Calculated properties

PET-OMAD-S (machine-learned potential) run on Be2Sn2P3Bi in C2 finished: Hill shear modulus = 36.44 GPa, VRH-averaged elastic modulus E = 92.34 GPa, ν (Hill average) = 0.267, polycrystalline longitudinal elastic wave velocity v_l = 4.632 km s⁻¹, isotropic aggregate V_S = 2.612 km s⁻¹, Debye temperature from elastic constants = 310.3 K
SCAN run on RhGa2 in No. 123, lattice parameters set to CoGa2 values finished: average DOS within approximately ±0.2 eV of the Fermi level = 0.371 states/eV per atom, average Fermi velocity = 8.109 10⁵ m/s
GGA-PBEsol run on Ti6SnBi2 in P-62m (remark: doubtful: the average over energy may be far from the value at the Fermi level itself, and can even change the other way) finished: average DOS within approximately ±0.2 eV of the Fermi level = 0.778 states/eV per atom
r²SCAN run on ScZr2In3 in No. 65, -1.2% (010) biaxial strain finished: cell parameter a = 4.410 Å, unit cell dimension b = 13.57 Å, unit-cell edge length c = 4.357 Å, density ρ = 7.284 g/cm³, average nearest-neighbor distance = 3.100 Å, min. Sc–1NN distance = 3.100 Å
WC run on BaPd2Al5 in No. 71 finished: computed energy band gap = 0.00 eV
PET-OMAD-S (machine-learned potential) run on AgAlS2 in No. 40 finished: formation energy per atom = -0.67 eV atom⁻¹
GGA-PBEsol run on BaSrGe2Se4 in No. 10, lattice parameters set to BaSrSn2Se4 values finished: electron effective mass m* = 0.22 m_0
r²SCAN run on KSiO2H in Cmcm (remark: doubtful) finished: hole effective mass m_h* harmonically averaged over directions = 4.571 m_0
r2SCAN+D3(BJ) run on CH3F in No. 14 finished: formation energy per atom = -0.63 eV atom⁻¹
HSE run on Cu4Ge2TeSSe4 in No. 8, -1% (010) biaxial strain finished: d_max from Te to its first coordination shell = 2.630 Å, lattice strain perpendicular to the (010) planes = 0.727 %
HSE06+D3 run on C20H14N4 in No. 2, P = 1.5 GPa finished: computed minimum vertical band gap = 2.760 eV
HSE run on Fr4CdP2 in No. 166 finished: cell volume per atom = 48.1 A^3/atom
r²SCAN run on CoPd5Si3 in I-4m2 finished: computed energy band gap = 0.00 eV
PET-OMat-S (machine-learned potential) run on KCuH3 in P63/mmc finished: cell volume per atom = 13.0 A^3/atom
HSE run on Hf5MnRh4 in No. 123 finished: cell volume per atom = 16.9 A^3/atom
r²SCAN run on HfCuIn in No. 189, +0.5% (0001) biaxial strain finished: cell parameter a = 6.838 Å, unit-cell edge length c = 4.011 Å, density ρ = 10.94 g/cm³, average nearest-neighbor distance = 2.686 Å, min. Hf–1NN distance = 2.863 Å, d_max from Hf to its first coordination shell = 3.552 Å